Computed values

We ran harmonic transition-state theory on RPBE//rev-vdW-DF2 on HCHO* → HCO* + H* on acac-precovered Ir(111) (3.1 acac/nm²) (1.61 nm² cell, acac: acetylacetonate) (remark: the layer rearranges into a lower form than its reference; the layer has a lower arrangement that the search missed; the layer rearranges into a higher form than its reference, and a lower one may exist; the search may have missed a lower arrangement of the layer; the saddle is mainly another motion than the bond's breaking) and found that its log10 of the reverse rate coefficient in s⁻¹ per surface site at 300 °C, for unit coverages of the reacting species is 9.8.